First-principles data

An atomically thin sheet of orthorhombic GeS (#62) (1 layer) was studied in PBE, where its effective mass of electrons equals 0.29 m_0.

SnCN2H5I2Br (#6) was studied in GLLB-SC, where its effective mass of electrons equals 0.29 m_0.

Within PBEsol, ordered Hf0.5Zr2.5N4 (#166) is found to have an effective mass of electrons of 0.24 m_0.

Within PBE, SnSi5C6 (#8) is found to have an effective mass of electrons of 0.28 m_0.

Within rev-vdW-DF2, GeBiSbTe4 (#160) is found to have an effective mass of electrons of 0.12 m_0.

Sn8Se5S3 (Cm) was studied in rev-vdW-DF2, where its effective mass of electrons equals 0.21 m_0.

Within PBE+D3(BJ), ordered Ba0.5Sr0.5O2 (#31) is found to have an effective mass of electrons of 1.10 m_0.

ordered Mg0.5Zn0.5Te (#115) was studied in PBE, where its effective mass of electrons equals 0.13 m_0.

Within PBE, Sn2GeC3N8 (Pm) is found to have an effective mass of electrons of 0.23 m_0.

An atomically thin sheet of 2H-WTe2 (4 layers) was studied in vdW-DF2 (remark: doubtful), where its effective mass of electrons equals 0.34 m_0.

Within MS2, ordered Hf0.5Zr0.5Si0.5Ge0.5O4 (#119) is found to have an effective mass of electrons of 1.61 m_0.

An atomically thin sheet of alpha-Bi2Se3 (1 layer) was studied in r2SCAN+D3(BJ), where its effective mass of electrons equals 0.13 m_0.